According to GGA-PBEsol, BiLi9Sb2 (Immm) ((001) plane strained biaxially by +1.5%) has an average volume per atom of 18.0 Å3/atom.

According to PET-OMat-S (machine-learned potential), Ni4PdCo2Pt (Pmmm) has an average volume per atom of 12.1 Å3/atom.

At the HSE level, Hf5Si3 (P63/mcm) shows a computed bandgap energy of 0.00 eV.

According to PET-MAD-S 1.6 (machine-learned potential), Ga3Ir3NbTa2 (Amm2) has a softest optical mode frequency at q = 0 (negative if unstable) of 66.68 cm-1.

At the SevenNet-l3i5+D3(BJ) (machine-learned potential) level, Al2LuScO6 (P-3m1) shows a second-order elastic constant C44 of 135.9 GPa, a Poisson's ratio (Voigt–Reuss–Hill average) of 0.292, a polycrystalline P-wave velocity of 7.500 km s⁻¹, a transverse elastic wave velocity in the polycrystal of 4.067 km s⁻¹ and a Θ_D (elastic) of 611.2 K.

At the GGA-PBEsol level, Ni2Pt5Co2Mn (P2/m) shows a formation energy from the elements of -0.12 eV atom⁻¹.

At the HSE level, GeSe3 (P21/m) (remark: doubtful) shows a computed bandgap energy of 0.24 eV. In experiments on GeSe3 (amorphous), the optical gap is 2.09 eV (film, PECVD, as-deposited, contains hydrogen, Tauc plot).

According to MS0, Sc2MgGeO6 (R3) (remark: doubtful) has a m_h* (harmonic average over directions) of 2.479 m_0.

According to HSE, silicon (C2/m) has a computed direct gap E_g,dir of 1.082 eV. Measurements on Si (phase not stated) find a smallest direct gap of 3.4 eV (4.2 K, at the Γ point).

According to MACE-MPA-0 (machine-learned potential), NiCuPt4W2 (P4/nmm) has a softest optical mode frequency at q = 0 (negative if unstable) of 53.28 cm-1.

According to r²SCAN, BiIn3Ag12 (Im-3m) (uniaxially strained by -2.4% along [001]) has a computed bandgap energy of 0.00 eV.

According to GGA-PBEsol, Hg4Rh3Ru3Cr2 (Pmmm) (at the lattice parameters of Cr2Ru3Rh3Zn4) (remark: doubtful) has a magnetic moment per atom of 0.21 μB per atom.

At the r2SCAN+rVV10 level, HfNbS3Te (P3m1) (-0.75% uniaxial strain along [1-100]) shows a total energy per atom referenced to zero strain of 0.531 meV/atom and a uniaxial normal stress (compression negative) of -0.930 GPa.

At the rVV10 level, Ga2Fe2O5 (P-3m1) (treated as non-magnetic) shows an average volume per atom of 10.8 Å3/atom.

At the HSE level, Sc3Lu3P2As3Sb (Cm) shows an average volume per atom of 22.0 Å3/atom.

According to MN12-SX, cubic magnesium germanide (+2% [001] uniaxial strain, lateral dimensions fixed) has a computed bandgap energy of 0.67 eV. Experiment gives unstrained Mg2Ge (Fm-3m) a band gap of 0.53 eV (300 K, indirect).

At the SevenNet-0 (machine-learned potential) level, InScNa2Cl6 (R3) (R3-ordered, unlike-pair fraction 38%) shows a ΔE relative to the R3 ordered structure (100% unlike pairs) of 3.519 meV/atom.

According to r2SCAN+D4, BiInSe3 (R3m) has a m_h* (harmonic average over directions) of 0.553 m_0.

At the HSEsol level, C10H14N4NiO10 (P-1) shows a magnetic moment per atom of 0.05 μB per atom.

According to AM05, TaNbCN (R-3m) (+3.6% uniaxial strain along [0001]) has a computed bandgap energy of 0.00 eV.

According to PBEsol+SOC, Mg2Mn4Se4TeS (Cm) has a maximum local spin moment of 4.322 Bohr magnetons and a maximum absolute m_orb over all atomic sites of 0.010 Bohr magnetons.

According to HSE, Sn3GePb10 (R3m) has a computed bandgap energy of 0.00 eV.

At the HSE level, Sr4ZnO5 (I4) (on the lattice of Ca4ZnO5) shows an average nearest-neighbour interatomic distance of 2.196 Å and an average distance from the Sr site to its 6 nearest neighbors of 2.400 Å.

According to DFT-LDA, NiPdFe3Mn (Pm) has a near-Fermi-level density of states (DOS, window half-width ≈ 0.2 eV) of 1.379 states/eV per atom, an electron spin polarization in an energy window around E_F of 13.86 % and a maximum local spin moment of 2.343 Bohr magnetons.